First-principles data

Sr2NiPoO6 (space group C2/m), neutral O vacancy (5-fold site), 30-atom cell by HISS => theoretical widest gap near the Fermi level 1.005 eV, theoretical gap between filled and empty levels 1.005 eV
orthorhombic Al2As3B (space group Imm2, no. 44), (100) face, t_film = 11.2 Å by DFT-HSE06 => electron affinity 4.16 eV